Calculated properties

At the hybrid DFT (HSE06) level, Fr₃HCl₂ (P-3m1) shows a lattice constant a of 4.940 Å, a lattice constant c of 12.17 Å, a density of 4.785 g/cm³ and a mean distance to the nearest neighbour of 3.470 Å.

According to DFT (PBEsol), YInGaN3 (Imm2) (remark: doubtful) has a hole mass (harmonic mean over directions) of 0.710 m_e.